Simulation summary

| Formula | Symmetry | Case | Functional | Calculated bandgap energy [eV] | measured |
|---|---|---|---|---|---|
| TiMoSi4 | F222, no. 22 | - | GGA-PBEsol | 0.0 | - |
| PtNiGeSi | Pm, no. 6 | -1.5% (010) biaxial strain | GGA-PBEsol | 0.0 | - |
| B5P3N2 | R3m, no. 160 | - | GFN1-xTB (tight binding) | 0.8 | - |
| paraelectric lithium niobate | - | under an applied pressure of 2.5 GPa | HSE06@PBE | 4.6 | LiNbO3 (R3c) at ambient pressure: optical gap 3.78 eV (single crystal, indirect, non-reduced crystal, optical absorption) |
| InAlO3 | R3c, no. 161 | +1.5% (0001) biaxial strain | PBE0@PBE | 4.4 | - |
| cubic lanthana | - | - | GGA-PBE | 3.5 | La2O3 (C-form, Ia-3): optical gap 5.6 eV (film, onset of strong absorption, UV absorption edge) |
| Sb8Te3Se9 | Pm | -0.5% uniaxial strain along [010] | HSE | 0.9 | - |
| rocksalt cesium chloride | - | - | GW (G0W0@PBE) | 7.6 | CsCl (Pm-3m): band gap 8.1 eV |